PBE run on Fe₃Ni₅Zn₂ (space group No. 123), sheared by +6.75% between the [100] and [001] axes finished: ⟨dNN⟩ = 2.458 angstrom, minimum first-shell distance around Zn = 2.486 angstrom, longest Zn bond length in the first coordination shell = 2.624 angstrom
PBEsol run on Y₃ErNi₄Sb₄ (space group No. 215) finished: total magnetic moment per atom = 0.2 μB/atom
revTPSS run on Ba₂ZrTiO₆ (space group No. 123) (remark: doubtful) finished: conduction-band effective mass = 0.69 m0
r2SCAN+rVV10 run on In₂GaAsSb₂ (space group No. 156), external pressure of 6 GPa finished: average volume per atom = 28 Å^3/atom